We ran SevenNet-0 (machine-learned potential) on ordered W0.5Mo0.5N (space group #156) and found that its lowest optical-branch frequency at the BZ center (negative for an imaginary mode) is 35.18 cm⁻¹.